polar o-phase (Pca21) Hf0.5Zr0.5O2 (111) film with 5 layers of metal ions and vacuum on both sides, unpassivated surfaces, +3% equibiaxial strain, polar direction c, Hf and Zr ordered in alternate layers | r2SCAN+rVV10 (remark: not checked against measurements) | in-plane σ_bulk parallel to the 7.36 Å cell edge at the same strain (σ > 0 in tension): 8.70 GPa | in-plane σ_bulk perpendicular to the 7.36 Å cell edge at the same strain (σ > 0 in tension): 8.51 GPa | bulk shear stress magnitude τ at the same strain (in-plane, along the 7.36 Å cell edge): 1.16 GPa